monoclinic (P21/c) ZrO2 with Ni on 6.25% of the cation sites and compensating vacancies on 3.12% of the O sites, stress-free, one quasi-random Zr30Ni2O62 cell by DFT-LDA (remark: not checked against measurements; the gap is narrow, which makes responses unsure) -> mean optical dielectric constant 5.49
amorphous InGaZnO$_4$ cooled from the melt at 3 K/ps, Zn atom (bonded to 4 O; 2.86 Å from the defect) at an O vacancy holding one H (charge +1; as H on metal; the missing O was bonded to 3 In; nearest metals In at 2.1 Å, In at 2.1 Å, In at 2.2 Å, Zn at 2.9 Å and Ga at 3.4 Å) by LAK on r2SCAN geometries (remark: such values missed their lab check; a learned potential made the glass) -> ⁶⁷Zn NQCC (C_Q) 21.5 MHz
surface-bound MoI$_3$ on silicon-terminated Mo$_5$Si$_3$(110) by optB88-vdW//rev-vdW-DF2 (remark: the same calculation in rev-vdW-DF2 missed its lab check on binding energies) -> adsorption free energy in the harmonic approximation at 200 °C and 10 Pa -4.11 eV, adsorption free energy in the harmonic approximation at 300 °C and 10 Pa -3.80 eV, adsorption free energy in the harmonic approximation at 400 °C and 10 Pa -3.49 eV
gas-phase dissociative ionization e⁻ + Fe(CO)4(CNMe) → Fe(CO)3(CNMe) + CO⁺ + 2 e⁻, CNMe: methyl isocyanide by ωB97M-V//ωB97X-D3(BJ) (remark: the double hybrid and the other functionals disagree; a ground state's spin is unsure) -> thermodynamic energy threshold E$_{thr}$ at 0 K 15.52 eV